Calculated properties

aqueous cleavage of the Sb-O bond of Sb(OH)2-OSb(OH)2 (a cluster model of the native oxide of a III-V compound of Sb) by H3PO4, 3 extra explicit H2O, [etchant] = 1 M, associative pathway by r2SCAN-D4/SMD//B3LYP-D4 (remark: this method missed its lab check; the change with temperature is unreliable) -> log10 of the per-bond transition state theory rate in s⁻¹ at 80 °C in 1 M etchant 9.5, log10 of the per-bond transition state theory rate in s⁻¹ at 160 °C in 1 M etchant 7.9
aqueous cleavage of the Si-O bond of SiF3-OSO2OH (a cluster model of SiO2 in sulfuric acid) by OH⁻, 3 extra explicit H2O, [etchant] = 1 M, associative pathway by r2SCAN-D4/SMD//B3LYP-D4 (remark: this method missed its lab check; the change with temperature is unreliable) -> log10 of the per-bond transition state theory rate in s⁻¹ at 80 °C in 1 M etchant 10.0